Compound; Symmetry; Case; Functional; Result; lab value
ZrTi₂N₂; P3̄m1, trigonal; (011̄1) face; r²SCAN; work function 2.89 eV; -
Ag₃InGa₂Se₆; I4̄, tetragonal; -; DD-r2SCANH with spin-orbit coupling; excess of the least direct gap over the band gap by DD-r2SCANH 0.00 eV; -
CaAgSb; Pnma, orthorhombic; gap: own, wavelength: 365, period: 100, width: 30, height: 150; r2SCAN, with independent particles; "film's refractive index n at 365 nm 2.74; film's extinction coefficient k at 365 nm 2.97"; -
CoSnSi; F4̄3m, cubic; -; r²SCAN; "ratio of the second-greatest to the greatest of the three principal plasma energies 1; share of sunlight that a flat surface absorbs 48 %; transmittance of daylight through a film 200 nm thick 0.00 %; plasmonic quality −ε1/ε2 at 555 nm 0.00; reflectance at 555 nm 43 %; contrast of the reflectance between polarisations at 555 nm 0 points"; -
CuZn₂GaTe₄; I4̄2m, tetragonal; -; HSE; "calculated least direct gap 1.68 eV; density 5.67 g/cm³; energy above competing phases 3 meV/atom"; -
CuPdF₄; C2/m, monoclinic; -; r²SCAN; formation energy -1.61 eV/atom; -
Na₃CuO₂; P4₂/mnm, tetragonal; (101) face; r²SCAN; surface energy 0.52 J/m2; -
gallium germanium telluride; R3̄m, rhombohedral; -; r²SCAN; "density 5.21 g/cm³; energy above competing phases -2 meV/atom; cohesive energy 3.29 eV/atom"; density 5.3 g/cm³ (rhombohedral, directly measured, below X-ray density)
ZrTiN; Pmmn, orthorhombic; -; r2SCAN, Reuss's bound at 300 K; Reuss bulk modulus at 300 K by r2SCAN 148.3 GPa; -
ZnMn₂Se₄; Fd3̄m, cubic; -; r2SCAN, with independent particles; "film's extinction coefficient k at 193 nm 1.50; film's refractive index n at 193 nm 1.79"; -
Ti4NbIn3; I4/mmm; -; r2SCAN+rVV10; "shear modulus 51 GPa; Young's modulus 133 GPa"; -
Ba₂PdIn₃; Cm, monoclinic; -; r²SCAN; bulk modulus 35 GPa; -
Y₂ReTc₃; P6₃/mmc, hexagonal; -; r²SCAN; magnetic moment 0.00 μB/atom; -
CsHg₂Br₄; P1, triclinic; -; r2SCAN+rVV10; "shear modulus 4 GPa; Young's modulus 10 GPa"; -
Hf₇SiO₁₆; P1, triclinic; -; r²SCAN; bulk modulus 172 GPa; -
Sc₆VO₁₂; R3̄, rhombohedral; (101̄1) face; r²SCAN; surface energy 0.96 J/m2; -